r2SCAN gives SrNb2O4 [Pmmn] a shear modulus of 80 GPa and a Young's modulus of 206 GPa. r2SCAN predicts that Ba7Ru8O32 [#81] has a shear modulus of 16 GPa and a Young's modulus of 43 GPa. r2SCAN+rVV10 gives Sr20Ag17Au16 [#8] a shear modulus of 17 GPa and a Young's modulus of 45 GPa. r2SCAN predicts that Th2O2Se [#164] has a shear modulus of 65 GPa and a Young's modulus of 167 GPa. r2SCAN predicts that Sc3Hf4Co6 [P4/m] has a shear modulus of 66 GPa and a Young's modulus of 168 GPa. r2SCAN gives LiSi8As3 [#11] a shear modulus of 35 GPa and a Young's modulus of 85 GPa. r2SCAN predicts that AcPdTl [P-62m] has a shear modulus of 23 GPa and a Young's modulus of 62 GPa. r2SCAN gives Ta13Fe2 [#58] a shear modulus of 77 GPa and a Young's modulus of 204 GPa.